Simulation summary

Si-Si bond-breaking attack of OH⁻(aq) on the Si(SiH$_3$)F$_2$-SiH$_3$ cluster model of silicon, 1 explicit waters beyond the reactants, c(etchant) = 1 mol/L, associative
functional: ωB97M-V/SMD//B3LYP-D4
remark: this method missed its lab check; with so few waters the separated reactants lie too high, so the etchant seems too reactive
relative electronic energy of the pre-reactive complex (separated reactants set to zero): -13.2 kJ/mol
electronic energy of the adduct intermediate relative to the separated reactants: -140.7 kJ/mol
ΔE$_{el}$ of the second saddle point vs. separated reactants, Si-Si breaks and H transfer: -93.8 kJ/mol
electronic energy of the product complex relative to the isolated reactants: -253.7 kJ/mol

oxidation of the Si–Si bond in the silicon cluster model SiF$_3$-SiH$_3$ by ClO⁻ in aqueous solution, with 3 extra water molecules treated explicitly, 1 mol L⁻¹ etchant, oxidation via a multistep mechanism
functional: ωB97M-V/SMD//B3LYP-D4
remark: this method missed its lab check
relative electronic energy of the pre-reactive complex (separated reactants set to zero): -32.9 kJ/mol
electronic energy of the adduct intermediate relative to the separated reactants: -96.7 kJ/mol
electronic energy of the second transition state relative to the separated reactants (2 Si-O bonds form, Si-Si breaks, O-Cl breaks and 2 H transfers): -31.1 kJ/mol
electronic energy of the product complex relative to the isolated reactants: -588.2 kJ/mol